Computed values

Na2LiBiBr6 (R3, no. 146)
functional: HSE06
computed smallest direct band-gap energy Eg,dir: 4.34 eV
bandgap calculated with spin–orbit coupling (SOC): 3.28 eV
computed lowest direct energy gap with spin–orbit effects: 3.35 eV

Na4MnSbO6 (P1, no. 1)
functional: r2SCAN+SOC
magnetocrystalline anisotropy coefficient: 0.79 MJ/m³
magnetic anisotropy energy (MAE): 0.67 meV per magnetic atom
anisotropy field: 5.8 T
κ (magnetic hardness): 2.93
theoretical (BH)_max: 23 kJ/m³
spin-only saturation magnetization μ₀M_s: 0.34 T